Crystal, Symmetry, Theory, Electron effective mass [m₀]
RbYSe2, No. 166, r2SCAN+rVV10, 0.54
half-Heusler LiCdAs, No. 216, r2SCAN meta-GGA, 0.05
Y3Bi5O12, I-43m, r2SCAN meta-GGA, 2.20
LiAgF6, R-3, r2SCAN meta-GGA, 8.80
USn2Se4, Pbam, r2SCAN+rVV10, 2.30
CaPbMgCl6, No. 163, r2SCAN+rVV10, 1.20
kesterite Ag2ZnGeS4, -, r2SCAN meta-GGA, 0.20
In3Ga5O12, No. 230, r2SCAN meta-GGA, 0.23
Ba3AlSb3, No. 64, r2SCAN+rVV10, 0.61
C9H18N4O5, No. 4, r2SCAN+rVV10, 6.30
CaAgP, No. 189, HSE06 with spin–orbit coupling, 0.07
Na2ZnPH, No. 11, r2SCAN meta-GGA, 0.53
Rb2PtHgH6, P-3m1, r2SCAN+rVV10, 0.73
CuMg2IrO6, No. 1, r2SCAN meta-GGA, 3.50
Tl2RaO2, R-3m, r2SCAN+rVV10, 0.23
C10H17N7O2, No. 2, r2SCAN+rVV10, 34.00